Simulation summary

formula & space group & case & method & remark & result & experimental value \\
\hline
tetragonal Hg$_3$Sn$_2$Se$_4$Te & I4mm & - & PBE & doubtful: it includes the strain energy of another functional's geometry & E$_{form}$ -0.25 eV per atom & - \\
rock salt HfN & - & - & PBE & - & bulk modulus B 272 GPa & bulk modulus 306 GPa (rock salt, from single-crystal elastic constants) \\
cubic AgBr & F-43m & +1.5% (001) biaxial strain, out-of-plane dimension fixed & GW (G0W0 from PBE) & - & calculated smallest valence-to-conduction band gap at the same k-point 2.467 eV & unstrained AgBr (phase not stated): smallest direct gap 4.44 eV (4.2 K, exciton peak plus binding energy, optical absorption) \\
trigonal Zn$_2$MgTe$_3$ & P3m1 & - & r2SCAN0 & - & calculated band gap E$_g$ 3.10 eV & - \\
trigonal HfSSe & P-3m1 & P-3m1 ordering, 38% unlike pairs & HSEsol & - & calculated band gap E$_g$ 1.15 eV & - \\
tetragonal PdCoK$_2$F$_6$ & P4/mmm & at the lattice parameters of K$_2$CoNiF$_6$ & WC & - & calculated band gap E$_g$ 0.00 eV & - \\
Ge4SSeTe2 & - & sheet & r2SCAN & - & calculated band gap E$_g$ 0.92 eV & - \\
monoclinic Nb$_2$Ta$_8$C$_5$ & C2/m & - & PBEsol & - & min. Ta–1NN distance 2.173 angstrom; maximum distance from Ta to its first-shell neighbors 2.180 angstrom & - \\
cubic Hf & Im-3m & - & MACE-MPA-0 (machine-learned potential) & - & total energy relative to the hexagonal close-packed (A3) phase 188.7 meV/atom & - \\
trigonal ZrSi$_5$C$_6$ & P31m & - & HSE06@PBE & - & calculated band gap E$_g$ 2.28 eV & - \\
trigonal MoWSe$_2$Te$_2$ & P3m1 & biaxially strained by +2% in the (0001) plane & optB88-vdW & - & ΔE vs. the undeformed cell 10.15 meV/atom; mean biaxial stress (tension positive) 3.218 GPa & - \\
tetragonal IrLaP & I4$_1$md & biaxially strained by -1.5% in the (110) plane & PET-OMAD-S (machine-learned potential) & - & lowest q = 0 optical phonon frequency ν$_{opt}$ (minus sign if imaginary) 10.70 cm⁻¹ & - \\
trigonal SnAu$_3$Pd & P3m1 & - & PBE & - & V/N 20.3 Å3/atom & - \\
rhombohedral TlMgCa$_6$ & R-3m & - & r2SCAN & - & density of states within about 0.2 eV of the Fermi energy 0.679 states/eV per atom & - \\
rhombohedral Ta$_3$C$_2$ & R3m & - & PET-OMAD-S (machine-learned potential) & without LO-TO splitting & top zone-centre optical mode 687 cm⁻¹ & - \\
InGaN2 & P3m1 & P3m1 order with 50% unlike pairs & GFN1-xTB (tight binding) & - & energy relative to the P3m1 ordering with 25% unlike pairs -5.224 meV/atom & - \\